Simulation summary

When YSc3Hf2N6 [C2/m, no. 12] is calculated with DFT (r2SCAN), the E_form is -2.1 eV atom⁻¹.
When NaSrVO4 [P2_1/c, no. 14] is calculated with DFT (r2SCAN), the E_form is -2.8 eV atom⁻¹.
When Rb2ThBr4F2 [C2/m] is calculated with r²SCAN+rVV10, the E_form is -2.6 eV atom⁻¹.
We ran DFT (r2SCAN) on Li2ScInO4 [P2/m, no. 10] and found that its E_form is -2.5 eV atom⁻¹.
We ran DFT (r2SCAN) on Sc2AlSi2 [C2/m, no. 12] and found that its E_form is -0.7 eV atom⁻¹.
We ran DFT (r2SCAN) on K4ReN3 [C2/c, no. 15] and found that its E_form is -0.4 eV atom⁻¹.
When BaGa4AmO8 [Imm2, no. 44] is calculated with DFT (r2SCAN), the E_form is -2.4 eV atom⁻¹.
When Na3AsO3S [R3c, no. 161] is calculated with DFT (r2SCAN), the E_form is -1.6 eV atom⁻¹.
We ran DFT (r2SCAN) on ScRhAs [Pnma, no. 62] and found that its E_form is -1.2 eV atom⁻¹.
We ran DFT (r2SCAN) on YPd7Te2 [I4/mmm] and found that its E_form is -0.5 eV atom⁻¹.
When C8H8Br2 [P2_1/c, no. 14] is calculated with r²SCAN+rVV10, the E_form is -0.1 eV atom⁻¹.
We ran DFT (r2SCAN) on KTl3F6 [P2_1/c, no. 14] and found that its E_form is -2.2 eV atom⁻¹.
We ran DFT (r2SCAN) on Y2MnRh4P3 [P-4m2, no. 115] and found that its E_form is -1.1 eV atom⁻¹.
We ran DFT (r2SCAN) on La5Ge3 [I4/mcm, no. 140] and found that its E_form is -0.8 eV atom⁻¹.
When RbY(SeO4)2 [P-3m1, no. 164] is calculated with DFT (r2SCAN), the E_form is -1.7 eV atom⁻¹.
We ran DFT (r2SCAN) on Y2Cr4Al3C3 [C2/c] and found that its E_form is -0.3 eV atom⁻¹.
When La2Ni3CuSi4 [P-4m2] is calculated with DFT (r2SCAN), the E_form is -0.7 eV atom⁻¹.
When BaAlNpO6 [P312, no. 149] is calculated with DFT (r2SCAN), the E_form is -3.0 eV atom⁻¹.
We ran r²SCAN+rVV10 on KRhH2F8 [P-1, no. 2] and found that its E_form is -1.9 eV atom⁻¹.
When MnSb4Se7 [C2/m, no. 12] is calculated with r²SCAN+rVV10, the E_form is -0.4 eV atom⁻¹.
When KLuPo2 [R-3m, no. 166] is calculated with r²SCAN+rVV10, the E_form is -1.3 eV atom⁻¹.
We ran DFT (r2SCAN) on NaZnPO4 [I-4, no. 82] and found that its E_form is -2.3 eV atom⁻¹.
When VWAsP [Pmn2_1, no. 31] is calculated with DFT (r2SCAN), the E_form is -0.5 eV atom⁻¹.
We ran r²SCAN+rVV10 on BaPtAs2 [P2/m, no. 10] and found that its E_form is -1.0 eV atom⁻¹.
When Cs3OsH7 [Fmm2] is calculated with DFT (r2SCAN), the E_form is -0.3 eV atom⁻¹.
We ran r²SCAN+rVV10 on C16H12CdN10S2 [P-1, no. 2] and found that its E_form is 0.1 eV atom⁻¹.
When Na4NiIn3O8 [R-3m] is calculated with r²SCAN+U, the E_form is -1.8 eV atom⁻¹.
We ran DFT (r2SCAN) on FeRh4Ir [Pmmm, no. 47] and found that its E_form is 0.0 eV atom⁻¹.
We ran DFT (r2SCAN) on Ca2Pd3In5 [Cmc2_1, no. 36] and found that its E_form is -0.7 eV atom⁻¹.
We ran DFT (r2SCAN) on Ba2In [I4/mmm, no. 139] and found that its E_form is -0.4 eV atom⁻¹.
We ran r²SCAN+rVV10 on C24H16Cu4N30 [P-1, no. 2] and found that its E_form is 0.3 eV atom⁻¹.
We ran DFT (r2SCAN) on La5Y5Sc2 [C2/m, no. 12] and found that its E_form is 0.1 eV atom⁻¹.